| Compound | Case | Method | Remark | q(EF = E_VBM), a-In2O3 [e] |
|---|---|---|---|---|
| an O vacancy with added NH near the interface of amorphous HfO2 on amorphous In2O3 | 0.0 Å into the amorphous HfO2 from interface 1 | r2SCAN | one site in one model; shallow levels aren't counted; the passivant doesn't stay bonded at the defect; the defect moves or rebonds away from this site; includes a wider rearrangement of the stack; its depth differs with its charge | 5 |